Simulation summary

Calculations on the N(P)–Si(Ga) complex in GaP (in its lowest form at each charge) with hybrid DFT (HSE06) (remark: the pair may not be bound; not checked against measurements) yield a lowest principal value of the elastic dipole (positive if it expands the crystal) (charge +1, Fermi level at the valence band top) of -15.5 eV, a middle principal value of the elastic dipole (positive if it expands the crystal) (charge +1, Fermi level at the valence band top) of -13.7 eV and a highest principal value of the elastic dipole (positive if it expands the crystal) (charge +1, Fermi level at the valence band top) of -13.7 eV.